DFT results

At the HSE06 level, La3NiAlS7 (P63) shows a calculated band gap of 2.98 eV. According to r²SCAN, YNpGe2O8 (I-4m2) has a magnitude of the Np spin magnetic moment with spin-orbit coupling of 1.69 Bohr magnetons and a total spin magnetization with SOC of 1.84 μB per formula unit. According to r²SCAN, Sc6Pt5Ag (Immm) has an ε_2 at 3 eV excluding the intraband (Drude) term of 3.7 and an ε_2 at 5 eV excluding the intraband (Drude) term of 17. According to r²SCAN, Pu3Au4Al2 (C2/m) has a maximum ρλ over the transport axes of 48.5 ×10⁻¹⁶ Ω m².